Simulation summary

triclinic In7P4Sb3 (P1, No. 1), neutral antimony-on-phosphorus antisite defect (Sb_P) (site 4 of 4), supercell size: 28 atoms, reference: pure elements by DFT (LDA) (remark: doubtful: it includes the strain energy of another functional's geometry) => defect formation enthalpy ΔHf 0.1 eV
Pt3GeBi5, (10-10) film, about 11 Å thick (on the ordered crystal's own axes), with As for the outermost Bi by DFT (r2SCAN) => mean density of states in a window of roughly ±0.2 eV centred on EF 0.447 states/eV per atom